Simulation summary

DFT (r2SCAN) run on aluminum antimonide (AlSb) in F4̄3m, cubic, glide on (111) with slip vector 1/2[11̄0], shuffle set finished: Burgers vector magnitude of the slip = 4.368 Å
DFT (LDA) run on wz-GaN with a cation-site B concentration of 8.33%, cell and ions relaxed to zero stress, single Ga₄₄B₄N₄₈ SQS cell (remark: not checked against measurements) finished: square of the thickness-mode electromechanical coupling factor kt = 1.1 %